DFT results

CoNi2Fe (P4/mmm, #123) was studied in r²SCAN (remark: doubtful: it includes the strain energy of another functional's geometry), where its energy of mixing from Ni3Fe and Co3Fe in the Pm-3m structure equals -11.71 meV/atom.